Calculations on alpha-CdSO4 (Pmn21) (+3% biaxial strain in the (001) plane) with PET-OMAD-S (machine-learned potential) yield a strain energy of 8.403 meV atom⁻¹ and a mean in-plane stress σ∥ (positive = tensile) of 3.588 GPa.
With SevenNet-0 (machine-learned potential), we obtain for Cs2Ge2Cl3Br3 (Cm) (-1.2% equibiaxial strain in (001)) a strain energy of 0.558 meV atom⁻¹ and a mean in-plane stress σ∥ (positive = tensile) of -0.194 GPa.